DFT results

formula  space group  method  calculated min. direct gap (incl. SOC) [eV]
lithium bismuth sulfide (LiBiS2)  R-3m  r2SCAN  1.04
potassium calcium thorium fluoride (K2CaThF8)  I-4m2  r2SCAN  7.54
CsSnSeS2  P-1  r2SCAN+rVV10  1.98
Cs2Mg2SbAs  P4mm  r2SCAN+rVV10  1.17
CaPtF6  C2/m  r2SCAN  2.96
cesium thallium hafnium fluoride (CsTlHfF6)  P312  r2SCAN  5.40
thallium platinum sulfide (Tl2Pt5S6)  P21/c  r2SCAN  1.20
VSbO4 (vanadium antimonate)  Pnna  r2SCAN  1.77
CsTl2BS3  P21/m  r2SCAN+rVV10  1.94
Cs3K3SrI8  R-3m  r2SCAN+rVV10  4.18
lithium lead cadmium fluoride (Li2PbCdF8)  Cmmm  r2SCAN  3.26
YTaPt2Sn2 intermetallic  Pmn21  r2SCAN  0.94